Relaxed structures from a DFT study of interstitial O near the interface of SiO2 on Si3N4

They can include metastable forms and reference structures, such as a clean host or a free molecule. Learned potentials proposed many of the starting structures, and made any amorphous part.

A periodic cell (H11N81O76Si97, charge -1, net moment 1 μB), relaxed in HSE06:
265
Lattice="11.3 0 0 0 11.3 0 0.0291 0.0511 25.4063" pbc="T T T"
O 6.202 10.121 0.143
N 1.69 6.501 0.349
Si 6.88 8.642 0.258
Si 3.228 9.745 0.319
Si 9.781 3.164 0.419
N 10.667 8.002 0.434
O 10.404 10.755 0.388
O 8.608 6.392 0.471
O 5.014 5.923 0.771
N 4.152 8.36 0.86
N 1.666 9.312 0.861
Si 1.053 2.168 1.135
Si 6.163 4.817 1.068
N 3.774 11.171 1.088
O 11.213 3.354 1.253
Si 3.465 3.839 1.31
Si 5.521 10.967 1.291
N 8.453 2.975 1.434
Si 9.823 6.839 1.387
N 6.285 1.099 1.564
O 2.547 2.539 1.658
N 5.077 3.548 1.703
N 6.616 7.988 1.856
Si 1.568 6.222 1.983
Si 10.447 11.172 1.993
Si 7.858 1.484 2.144
N 11.128 5.69 2.073
N 0.488 1.022 2.249
N 2.673 4.978 2.327
Si 5.037 8.469 2.394
N 8.95 0.341 2.483
N 7.108 5.262 2.471
Si 1.305 9.256 2.558
Si 5.544 2.184 2.683
Si 8.013 3.849 2.847
N 5.2 10.107 2.812
N 11.026 9.8 2.865
Si 3.757 11.07 2.872
Si 7.375 6.92 2.962
N 9.121 7.189 2.969
N 1.5 7.591 3.08
H 10.303 9.137 3.107
N 7.05 2.542 3.438
Si 10.957 4.589 3.466
H 3.636 6.933 3.492
N 2.38 10.241 3.499
N 4.297 1.311 3.611
N 4.409 7.535 3.718
H 9.702 1.208 3.825
N 0.885 3.472 3.806
N 9.479 3.886 3.767
Si 0.64 1.743 3.877
Si 2.383 4.273 3.859
N 10.423 1.386 4.558
N 11.172 6.029 4.575
Si 9.641 6.726 4.559
N 6.828 7.362 4.612
N 2.437 5.704 4.736
Si 1.36 6.949 4.722
N 1.939 1.175 4.913
N 3.43 3.549 5
Si 3.521 1.881 5.083
Si 1.881 10.748 5.089
H 7.422 2.468 5.197
N 8.465 5.554 5.176
Si 5.247 7.22 5.177
Si 9.049 3.998 5.467
N 0.333 10.403 5.699
Si 10.289 0.318 5.808
N 9.275 7.771 5.893
N 8.043 2.729 5.98
Si 3.312 5.002 5.967
N 4.866 5.679 6.043
Si 7.788 6.842 5.955
N 1.849 7.708 6.225
N 3.068 10.153 6.229
N 8.932 10.679 6.301
H 10.925 4.925 6.366
H 5.555 10.682 6.414
N 5.061 8.287 6.573
N 4.173 1.542 6.676
N 10.217 4.263 6.652
Si 3.351 8.539 6.801
Si 9.296 9.086 6.918
Si 4.279 11.14 6.956
N 10.739 0.84 7.351
N 2.272 5.17 7.375
Si 5.79 5.273 7.447
N 6.995 6.558 7.427
Si 0.363 10.629 7.395
Si 7.466 2.494 7.558
N 6.06 3.547 7.676
Si 1.831 6.795 7.746
N 7.688 9.165 7.757
Si 7.979 10.897 7.752
N 6.795 0.869 7.926
Si 6.321 8.14 7.861
N 10.761 9.283 7.979
Si 4.677 2.541 8.082
N 1.641 0.197 8.158
Si 10.266 3.78 8.25
N 0.599 3.144 8.302
N 3.163 7.695 8.33
Si 0.545 1.482 8.432
N 8.93 2.713 8.522
Si 1.965 4.062 8.636
N 4.22 10.838 8.689
N 3.272 3.086 8.885
N 4.892 5.541 8.859
N 0.593 6.948 8.956
Si 5.664 0.363 9.231
N 8.871 11.161 9.197
Si 0.25 8.6 9.315
Si 4.294 7.017 9.443
Si 2.607 10.959 9.437
N 5.612 8.146 9.473
Si 9.414 1.451 9.59
N 10.233 4.851 9.593
H 5.259 4.981 9.618
N 5.093 1.848 9.707
N 1.706 9.54 9.88
N 11.095 1.25 9.986
H 9.376 4.843 10.124
N 1.719 4.827 10.172
Si 0.256 5.734 10.208
N 6.461 10.647 10.308
Si 3.571 2.29 10.412
N 2.42 0.984 10.675
Si 8.047 11.175 10.682
Si 5.869 9.134 10.847
N 10.923 8.673 10.911
N 8.45 1.566 10.996
N 3.87 6.486 11.037
H 8.814 7.038 11.05
Si 0.666 0.839 11.376
Si 2.939 5.014 11.353
Si 1.194 9.198 11.476
N 3.691 3.472 11.706
N 11.179 6.241 11.849
Si 9.989 7.53 11.781
O 7.049 8.725 11.922
N 4.474 9.16 11.918
N 8.708 10.735 12.231
Si 3.779 7.62 12.323
N 0.972 10.661 12.286
N 2.054 8 12.412
Si 9.098 1.142 12.497
N 10.797 1.562 12.599
O 2.247 5.405 12.785
O 5.647 4.722 12.925
Si 1.166 6.603 12.939
Si 7.446 9.913 13.002
N 6.098 11.036 13.04
Si 4.568 3.519 13.236
N 9.62 8.155 13.333
Si 4.617 10.223 13.317
H 10.185 8.973 13.53
O 3.276 11.113 13.539
O 5.452 2.224 13.563
O 8.071 1.594 13.698
N 4.679 7.024 13.75
Si 1.715 10.727 13.812
Si 6.034 5.939 13.919
O 7.478 6.733 13.908
Si 6.529 1.117 13.958
Si 0.155 1.868 14.118
O 1.295 3.001 14.1
O 0.846 6.872 14.517
Si 8.425 7.928 14.536
O 0.905 0.527 14.639
O 3.655 3.709 14.606
O 1.543 9.404 14.69
N 7.573 9.423 14.653
N 4.852 9.509 14.886
O 10.345 2.271 15.193
Si 4.536 7.881 15.243
O 6.214 5.129 15.323
Si 2.285 3.248 15.371
O 6.385 0.505 15.468
Si 1.552 7.998 15.465
Si 6.276 10.165 15.623
O 3.068 7.586 15.822
O 9.124 7.755 15.979
O 2.429 1.852 16.235
O 1.533 4.342 16.347
O 5.641 7.351 16.332
Si 6.348 5.924 16.722
Si 10.273 2.023 16.783
O 10.499 5.745 16.763
O 0.861 8.212 16.897
O 8.741 1.644 17.033
O 0.08 0.945 17.24
Si 9.325 6.75 17.23
O 6.095 9.918 17.221
Si 0.258 4.664 17.336
O 7.844 6.07 17.326
Si 1.688 0.881 17.368
O 1.968 10.561 17.49
O 10.661 3.354 17.58
O 5.514 5.068 17.765
Si 1.263 9.22 18.121
Si 7.981 1.739 18.45
O 4.693 2.767 18.473
O 6.819 0.675 18.555
O 7.301 3.199 18.637
Si 5.815 10.748 18.594
O 2.258 1.561 18.723
O 9.732 7.428 18.655
O 4.371 0.145 18.811
Si 5.832 3.873 18.796
O 0.735 5.17 18.771
O 11.136 9.623 18.775
Si 3.806 1.619 19.193
O 2.193 8.394 19.188
O 9.109 1.274 19.493
Si 10.013 8.759 19.569
O 8.567 9.442 19.741
O 6.054 9.814 19.89
O 5.775 4.598 20.223
O 3.906 6.543 20.285
Si 0.757 5 20.382
Si 2.568 7.456 20.488
O 3.835 2.054 20.746
O 1.855 3.845 20.651
Si 7.385 9.772 20.817
O 1.335 6.453 20.863
O 10.619 4.571 21.02
Si 9.035 0.897 21.066
O 10.607 8.691 21.09
Si 4.887 5.566 21.166
O 7.73 11.262 21.393
Si 3.059 3.237 21.538
O 10.317 11.317 21.48
O 8.995 2.348 21.713
O 2.91 8.432 21.74
O 3.99 4.487 21.994
O 7.22 8.685 21.986
O 5.866 6.436 22.084
Si 10.882 9.949 22.118
Si 9.832 3.662 22.185
O 1.165 10.246 22.318
O 2.433 2.51 22.813
Si 6.86 7.398 22.939
O 11.069 2.962 22.973
O 8.718 4.447 22.991
Si 2.21 9.199 22.969
O 8.211 6.702 23.43
O 10.183 9.601 23.52
Si 1.199 3.103 23.654
O 1.413 4.76 23.686
O 1.257 8.17 23.792
O 3.641 6.604 24.049
O 3.231 9.824 24.07
Si 8.447 5.372 24.427
N 6.093 7.817 24.413
Si 2.494 5.566 24.583
O 1.207 2.11 24.939
H 9.894 2.007 25.001
O 9.814 4.618 25.058
O 7.021 4.725 25.067
Si 9.923 9.442 25.106
O 3.27 4.282 25.186
Si 4.708 7.195 25.161
O 8.396 9.106 25.312
Si 1.017 8.056 25.382

A periodic cell (H11N81O76Si97, charge -1, net moment 1 μB), relaxed in HSE06:
265
Lattice="11.3 0 0 0 11.3 0 0.0291 0.0511 25.4063" pbc="T T T"
O 6.249 10.107 0.143
Si 6.881 8.601 0.242
N 1.735 6.488 0.344
Si 3.24 9.73 0.312
Si 9.809 3.077 0.364
O 8.669 6.326 0.485
N 10.696 7.965 0.463
O 10.284 10.715 0.485
O 5.026 5.907 0.776
N 4.171 8.353 0.845
N 1.677 9.304 0.859
Si 1.119 2.051 1.047
O 11.267 3.18 1.096
Si 6.168 4.8 1.075
N 3.801 11.154 1.087
Si 3.465 3.804 1.321
Si 5.542 10.933 1.287
Si 9.9 6.729 1.427
N 8.551 2.92 1.492
N 6.333 1.058 1.584
O 2.575 2.471 1.634
N 5.09 3.519 1.718
N 6.624 7.959 1.842
N 11.113 5.611 2.047
Si 1.468 6.133 1.955
Si 10.537 11.116 2.059
N 0.548 0.955 2.227
Si 7.863 1.503 2.18
N 2.652 4.933 2.314
Si 5.048 8.441 2.382
N 7.128 5.238 2.475
N 8.947 0.249 2.559
Si 1.347 9.19 2.562
Si 5.557 2.162 2.689
N 5.225 10.082 2.806
Si 8.055 3.852 2.862
N 11.065 9.743 2.911
Si 3.781 11.041 2.874
Si 7.394 6.912 2.959
N 9.127 7.185 2.978
N 1.516 7.542 3.074
H 10.342 9.051 3.064
N 7.081 2.522 3.444
Si 10.951 4.673 3.48
H 3.533 7.045 3.481
N 2.403 10.211 3.499
N 4.325 1.286 3.617
N 4.393 7.522 3.696
Si 0.681 1.746 3.822
N 0.848 3.472 3.792
N 9.49 3.88 3.835
Si 2.362 4.264 3.849
H 9.757 2.054 4.236
N 10.42 1.313 4.44
Si 9.64 6.764 4.576
N 6.795 7.382 4.589
N 2.413 5.688 4.732
N 11.15 6.043 4.686
Si 1.34 6.939 4.718
N 1.951 1.169 4.874
N 3.421 3.542 4.988
Si 3.527 1.88 5.073
Si 1.879 10.744 5.07
H 7.432 2.493 5.222
N 8.428 5.598 5.165
Si 5.217 7.22 5.158
Si 9.018 4.079 5.518
N 0.31 10.45 5.666
Si 10.255 0.329 5.778
Si 7.752 6.888 5.939
N 9.235 7.813 5.891
N 8.062 2.748 5.997
Si 3.296 4.998 5.956
N 4.847 5.683 6.035
N 1.849 7.715 6.214
N 3.041 10.165 6.24
N 8.901 10.706 6.296
H 10.831 5.055 6.424
H 5.534 10.686 6.423
N 5.04 8.295 6.561
N 4.162 1.551 6.672
N 10.157 4.358 6.717
Si 3.334 8.545 6.797
Si 9.269 9.114 6.921
Si 4.258 11.15 6.959
N 10.717 0.879 7.312
N 2.265 5.179 7.373
Si 5.772 5.295 7.44
N 6.973 6.584 7.417
Si 0.344 10.666 7.369
Si 7.453 2.516 7.573
N 6.046 3.564 7.665
Si 1.819 6.804 7.735
N 7.663 9.193 7.76
Si 7.955 10.922 7.755
N 6.776 0.894 7.926
Si 6.297 8.161 7.854
N 10.75 9.316 7.96
N 1.612 0.23 8.148
Si 4.66 2.558 8.076
N 0.568 3.175 8.307
Si 10.237 3.819 8.289
N 3.148 7.705 8.33
Si 0.51 1.511 8.417
N 8.91 2.737 8.543
Si 1.947 4.08 8.634
N 4.197 10.861 8.691
N 3.25 3.095 8.877
N 4.882 5.555 8.859
N 0.573 6.964 8.942
Si 5.643 0.384 9.233
N 8.853 11.184 9.196
Si 0.235 8.621 9.298
Si 4.28 7.031 9.441
Si 2.58 10.985 9.427
N 5.593 8.166 9.467
Si 9.392 1.472 9.603
N 10.213 4.877 9.636
H 5.258 5 9.617
N 5.077 1.871 9.704
N 1.688 9.561 9.865
N 11.073 1.266 9.978
H 9.388 4.825 10.213
N 1.71 4.851 10.169
Si 0.249 5.761 10.214
N 6.442 10.666 10.306
Si 3.552 2.308 10.409
N 2.398 1.004 10.67
Si 8.029 11.19 10.683
Si 5.854 9.149 10.843
N 10.909 8.689 10.896
N 8.428 1.581 11.005
N 3.862 6.501 11.037
H 8.803 7.052 11.056
Si 0.649 0.853 11.369
Si 2.93 5.032 11.353
Si 1.182 9.212 11.463
N 3.679 3.487 11.703
Si 9.979 7.55 11.779
N 11.174 6.266 11.853
O 7.039 8.74 11.914
N 4.465 9.174 11.919
N 8.697 10.746 12.227
Si 3.771 7.635 12.322
N 0.96 10.673 12.277
N 2.044 8.018 12.405
Si 9.085 1.151 12.502
N 10.784 1.575 12.595
O 2.239 5.423 12.785
O 5.638 4.737 12.92
Si 1.16 6.623 12.942
Si 7.436 9.922 12.999
N 6.089 11.048 13.04
Si 4.56 3.532 13.232
N 9.615 8.175 13.331
Si 4.608 10.234 13.319
H 10.182 8.992 13.532
O 3.265 11.122 13.536
O 5.446 2.237 13.558
O 8.062 1.601 13.705
N 4.672 7.038 13.748
Si 1.703 10.735 13.805
Si 6.029 5.954 13.913
O 7.473 6.75 13.901
Si 6.519 1.128 13.961
Si 0.146 1.877 14.114
O 1.288 3.007 14.094
O 0.841 6.887 14.519
Si 8.422 7.941 14.535
O 0.892 0.534 14.631
O 3.647 3.719 14.601
O 1.533 9.415 14.688
N 7.568 9.434 14.65
N 4.846 9.52 14.888
O 10.339 2.276 15.193
Si 4.53 7.891 15.244
O 6.216 5.141 15.314
Si 2.28 3.252 15.367
O 6.373 0.515 15.47
Si 1.545 8.013 15.47
Si 6.273 10.174 15.623
O 3.062 7.601 15.823
O 9.124 7.767 15.977
O 2.428 1.851 16.222
O 1.525 4.341 16.345
O 5.635 7.357 16.33
Si 6.349 5.932 16.716
Si 10.274 2.022 16.783
O 10.494 5.751 16.755
O 0.855 8.222 16.902
O 8.75 1.621 17.041
O 0.087 0.951 17.239
Si 9.326 6.761 17.228
O 6.113 9.915 17.22
Si 0.249 4.668 17.333
O 7.844 6.084 17.322
Si 1.695 0.881 17.363
O 1.968 10.56 17.492
O 10.65 3.358 17.577
O 5.523 5.065 17.755
Si 1.27 9.219 18.132
O 4.715 2.753 18.425
Si 7.994 1.727 18.459
O 6.83 0.666 18.572
O 7.317 3.191 18.627
Si 5.828 10.737 18.597
O 2.277 1.561 18.711
O 9.738 7.431 18.656
O 4.381 0.132 18.792
Si 5.845 3.862 18.775
O 0.721 5.179 18.767
O 11.153 9.617 18.806
Si 3.83 1.614 19.163
O 2.209 8.387 19.185
O 9.119 1.264 19.506
Si 10.019 8.753 19.587
O 8.574 9.44 19.745
O 6.061 9.801 19.893
O 5.776 4.577 20.206
O 3.922 6.535 20.277
Si 0.777 4.992 20.376
Si 2.585 7.447 20.485
O 1.897 3.849 20.602
O 3.884 2.062 20.709
Si 7.391 9.761 20.825
O 1.351 6.446 20.861
O 10.658 4.539 21.034
Si 9.04 0.883 21.081
O 10.594 8.678 21.118
Si 4.902 5.552 21.155
O 7.731 11.251 21.402
Si 3.087 3.232 21.499
O 10.316 11.299 21.503
O 9.008 2.333 21.728
O 2.929 8.421 21.739
O 4.007 4.477 21.988
O 7.236 8.668 21.99
O 5.891 6.416 22.065
Si 10.892 9.936 22.142
Si 9.851 3.645 22.2
O 1.179 10.23 22.308
O 2.445 2.472 22.742
Si 6.871 7.375 22.938
O 11.077 2.923 22.999
O 8.726 4.457 22.962
Si 2.223 9.185 22.966
O 8.211 6.685 23.459
Si 1.234 3.029 23.636
O 10.237 9.615 23.574
O 1.441 4.687 23.705
O 1.274 8.159 23.791
O 3.656 6.557 24.036
O 3.242 9.819 24.065
Si 8.468 5.343 24.442
N 6.082 7.795 24.399
Si 2.51 5.523 24.593
O 1.32 1.946 24.858
H 9.769 1.919 24.939
O 9.804 4.525 25.02
O 7.04 4.68 25.09
Si 9.928 9.374 25.141
O 3.307 4.246 25.192
Si 4.703 7.166 25.153
O 8.4 9.026 25.277
Si 1.041 8.024 25.383
